DFT results

Task: estimate the PET-OMat-S (machine-learned potential) result for Au$_2$CdPbS$_4$ [Pmn2$_1$].
Answer: ΔH$_f$ -0.17 eV per atom

Q: What does DFT-r2SCAN give for ErZnSn [P6$_3$/mmc]?
A: The ΔH$_f$ is -0.59 eV per atom.

Q: What does rSCAN give for PbZnTe$_2$ [R3m] (remark: doubtful: it includes the strain energy of another functional's geometry)?
A: The ΔH$_f$ is -0.35 eV per atom.

Q: What does DFT-PBEsol give for CrFe5Pd [R3m]?
A: The ΔH$_f$ is 0.17 eV per atom.

Q: What does DFT-HSE06 give for YGa$_{12}$ [Fm$\bar{3}$m] (remark: doubtful: it includes the strain energy of another functional's geometry)?
A: The ΔH$_f$ is 0.04 eV per atom.

Q: What does MS2 give for rutile TaO2 [P42/mnm] (remark: doubtful: it includes the strain energy of another functional's geometry)?
A: The ΔH$_f$ is -2.55 eV per atom.

Q: What does DFT-r2SCAN give for TiMoNiCo$_5$ [Pmm2] (remark: doubtful)?
A: The ΔH$_f$ is -0.04 eV per atom.

Q: What does rev-vdW-DF2 give for strontium indium oxide [I4/mmm]?
A: The ΔH$_f$ is -2.00 eV per atom.

Q: What does DFT-r2SCAN give for Ba$_2$BiBr [R$\bar{3}$m]?
A: The ΔH$_f$ is -1.76 eV per atom.

Q: What does OFR2 give for Na$_2$YAsO$_4$ [P2/m]?
A: The ΔH$_f$ is -2.02 eV per atom.

Task: estimate the SevenNet-0 (machine-learned potential) result for NaOsOBr$_4$ [C2/m] (remark: doubtful: it includes the strain energy of another functional's geometry).
Answer: ΔH$_f$ -0.91 eV per atom

Task: estimate the PET-MAD-S 1.6 (machine-learned potential) result for Pb$_3$Zn$_2$Te$_5$ [R$\bar{3}$m].
Answer: ΔH$_f$ -0.39 eV per atom

Q: What does optB88-vdW give for Na$_2$ScMnO$_4$ [P2/m] (remark: doubtful: it includes the strain energy of another functional's geometry)?
A: The ΔH$_f$ is -2.67 eV per atom.

Q: What does DFT-r2SCAN give for SrZnYTaO$_6$ [F$\bar{4}$3m]?
A: The ΔH$_f$ is -2.92 eV per atom.

Q: What does DFT-PBEsol give for Sc$_2$PSb [P6$_3$/mmc]?
A: The ΔH$_f$ is -1.26 eV per atom.

Q: What does rMS-RPBEl give for C$_{14}$H$_{14}$F$_2$N$_2$OZn [P$\bar{1}$] (remark: doubtful: it includes the strain energy of another functional's geometry)?
A: The ΔH$_f$ is -0.24 eV per atom.

Q: What does DFT-PBEsol give for VIr$_2$Zn [P4/mmm]?
A: The ΔH$_f$ is -0.40 eV per atom.

Task: estimate the DFT (LDA) result for HfTiS$_3$Se [Cm] (remark: doubtful: it includes the strain energy of another functional's geometry).
Answer: ΔH$_f$ -1.58 eV per atom

Q: What does SevenNet-0 (machine-learned potential) give for NbRu$_2$CoAl$_2$ [Pmma]?
A: The ΔH$_f$ is -0.56 eV per atom.

Q: What does r2SCAN+rVV10 give for TaSn$_3$S$_2$Se$_6$ [P3m1]?
A: The ΔH$_f$ is -0.57 eV per atom.

Q: What does r2SCAN+D3(BJ) give for TaMo$_3$S$_8$ [Imm2]?
A: The ΔH$_f$ is -1.11 eV per atom.

Task: estimate the rev-vdW-DF2 result for WSn$_2$Se$_6$ [P$\bar{6}$m2].
Answer: ΔH$_f$ -0.14 eV per atom

Task: estimate the SevenNet-0 (machine-learned potential) result for Na$_2$TcFCl$_5$ [I4mm] (remark: doubtful: it relaxed to a cell whose proportions differ from the given one's by over 8%).
Answer: ΔH$_f$ -1.38 eV per atom

Task: estimate the RPA@r2SCAN result for PdAg$_3$ [P6$_3$/mmc].
Answer: ΔH$_f$ -0.07 eV per atom

Q: What does rev-vdW-DF2 give for Al$_6$Te$_2$Se$_3$S [P3m1]?
A: The ΔH$_f$ is -0.62 eV per atom.

Task: estimate the RPA@r2SCAN result for ScCuS$_2$ [R$\bar{3}$m].
Answer: ΔH$_f$ -1.49 eV per atom

Q: What does DFT-PBEsol give for BaLiSeF [P4/nmm]?
A: The ΔH$_f$ is -2.50 eV per atom.

Task: estimate the DFT-r2SCAN result for Ca$_2$GeSe$_4$ [P2$_1$/m].
Answer: ΔH$_f$ -1.38 eV per atom

Q: What does DFT (LDA) give for plutonium antimonide [P4/mmm]?
A: The ΔH$_f$ is -0.56 eV per atom.
Experiment gives PuSb (Fm-3m) a formation enthalpy of -150 kJ/mol (298 K).

Q: What does DFT-HSE06 give for Mn$_2$B$_3$ [Cmcm] (ferromagnetic order) (remark: doubtful: it includes the strain energy of another functional's geometry)?
A: The ΔH$_f$ is -0.03 eV per atom.

Task: estimate the DFT-PBEsol result for Co$_2$NiCu$_3$Sn$_2$ [Pm].
Answer: ΔH$_f$ -0.01 eV per atom

Q: What does AM05 give for Ir2Ga2Ge [P-3m1] (remark: doubtful: it includes the strain energy of another functional's geometry)?
A: The ΔH$_f$ is -0.32 eV per atom.